Computed values

| Formula | Space group | Case | Theory | Remark | Result |
|---|---|---|---|---|---|
| amorphous In-Ga-O with In:Ga = 2:1 | - | O atom (neighbours Ga at 1.91 Å (which has 4 O), In at 2.12 Å (5 O), In at 2.21 Å (5 O), In at 2.31 Å (6 O); 2.32 Å from the defect) at an O vacancy (charge 0; the missing O was bonded to 4 In; nearest metals In at 1.7 Å, In at 1.9 Å, In at 2.3 Å, In at 2.4 Å and Ga at 3.5 Å) | HSE06 ΔSCF on r2SCAN geometries | not checked against measurements; a learned potential made the glass; it may ionize in a larger cell | EB(O 1s) − ⟨EB(O 1s, defect-free film)⟩ 0.09 eV |
| a C dangling bond (backed by three C) near the interface of SiO2 on diamond(111) | - | 0.7 Å into the diamond from interface 1, total charge 0, reaction: C• + H2 → C-H + H | r2SCAN+rVV10 + transition-state theory with a kT/h prefactor | one path at one site in one model; not checked against measurements | log10 of the ZPE-corrected forward rate constant in s⁻¹ at 125 °C 6.8; log10 of the ZPE-corrected forward rate constant in s⁻¹ at 400 °C 9.5 |
| ZrN | Fm-3m | interstitial Fe | r²SCAN | not checked against measurements | solution energy of Fe relative to bulk Fe 6.92 eV |
| hydroxyl-terminated alpha-Al2O3(0001) with 5.1 terminal and 5.1 bridging OH groups per square nanometer | - | surface O atom (bonded to 3 Al; 2.5 Å below the adsorbate-free surface's top heavy atom) beside intact adsorbed aniline, surface coverage 0.73 nm⁻² | r2SCAN ΔSCF on r2SCAN+rVV10 geometries | at best metastable, as a reacted form is lower; a bond of the surface opens | O 1s core ionization energy (relative to the vacuum level of the surface with no adsorbate, calibrated using one experimental peak) 535.85 eV; O 1s binding energy shift relative to the substrate peak -0.67 eV; initial-state component of the O 1s binding energy shift with respect to the substrate line -1.02 eV; core-hole screening contribution to the O 1s BE shift relative to the substrate signal 0.35 eV |
| the reaction Al(acac)(CH3)2* → Al(acac)(CH3)* + CH3* on Cu(111) | - | acac: acetylacetonate | r2SCAN+rVV10//rev-vdW-DF2 | this method puts whole depositions too far uphill | energy change of the surface reaction, each species adsorbed on its own -0.39 eV |
| HfZrO4 | Pc | Si on Hf's site next to a vacancy of O, on the O site with 2 Hf + 1 Zr neighbours at a mean 2.11 Å, net spin 1 μB at charge +1 and 0 μB at charge 0, in a metastable form at charge +1 | HSE | it has rearranged away from the named sites; one charge is never the lowest (negative U) | mass-weighted atomic displacement between the relaxed +1 and 0 charge states 3.35 amu^½ Å; largest atom displacement on changing charge state, +1/0 0.31 Å |
| pristine rutile SnO2(110) | - | reaction Sn* + 4 CH3SH(g) → Sn vacancy holding 4 H + Sn(SCH3)4(g) at a top Sn atom (originally bonded to 5 O), surface area of 1.29 nm² per cell | rev-vdW-DF2//r2SCAN+rVV10 | r2SCAN+rVV10 missed its lab check on which materials etch; sensitive to the slab's thickness | total reaction energy per atom removed -2.16 eV |
| amorphous In2O3 (a-In2O3) | - | O atom (bonded to 4 In; to 3 In without the defect; 3.76 Å from the defect) at interstitial H (charge -1; as a hydroxyl; nearest metals In at 2.5 Å, In at 2.6 Å, In at 2.7 Å, In at 2.8 Å and In at 2.9 Å) | r²SCAN | such values missed their lab check; a learned potential made the glass; it may ionize in a larger cell; metals trap two of the electrons, and in HSE06 such forms are almost never as stable as charge +1; includes a lasting rearrangement of the glass | ¹⁷O NMR quadrupolar coupling parameter C_Q 3.02 MHz; η (EFG) 0.42 |
| a-Si2N2O slab carrying 1.7 NH2, 3.4 OH and 3.4 NH per nm² of surface | - | etch step (*N)(*O)2SiF + HF(g) + NH3(g) → (*N)(*O)SiF2 + *OH + NH3(g) (HF breaking the Si-O back bond, with NH3 as the proton's relay), at the Si initially bonded to F (1.59 Å), O (1.62 Å), O (1.62 Å) and N (1.70 Å), breaking its 1.62 Å bond, 1.18 nm² cell | rev-vdW-DF2//r2SCAN+rVV10 | r2SCAN+rVV10 missed its lab check on barriers; a higher saddle may lie on the way; its edge-sharing tetrahedra may be unusually reactive; one patch of a glass that a learned potential made; one site of one small amorphous model; the saddle covers only a later part of the step; the surface is metastable, as it has a lower form | E(TS) − E(separated reactants) -0.90 eV |
| monoclinic HfO2 | P21/c | Lu on Hf's site next to Sn on Hf's site, charge 0, spin 1/2, about C1 symmetry, nucleus: Hf with 7 O at 2.03 to 2.21 Å, 2.21 Å from the atom with the most spin | PBEsol on HSE06 geometries | - | N↑ − N↓ in the atom's Voronoi cell -0.004 electrons |
| reaction Mo(CH3C(O)CC(CH3)O)(acac)* → Mo(acac)* + CH3C(O)CC(CH3)O* on Mo(110) precovered with 11.4 O per nm² | - | 1.75 nm² cell, acac: acetylacetonate | optB88-vdW//rev-vdW-DF2 | this method puts whole depositions too far uphill; the layer rearranges into a higher form than its reference, and a lower one may exist; an adsorbed state may be short-lived; the layer has a lower arrangement that the search missed | energy change of the surface reaction, each species adsorbed on its own -1.54 eV |
| amorphous Ga-Zn oxide (Ga:Zn = 5:1) | - | Ga atom (bonded to 4 O; 3.44 Å from the defect) at an O vacancy (charge +2; the missing O was bonded to 3 Ga; nearest metals Ga at 1.6 Å, Ga at 2.2 Å, Ga at 2.6 Å, Ga at 3.3 Å and Ga at 3.4 Å) | r²SCAN | such values missed their lab check; a learned potential made the glass; includes a lasting rearrangement of the glass | ⁷¹Ga quadrupole coupling constant (C_Q) 11.3 MHz; η (EFG) 0.50 |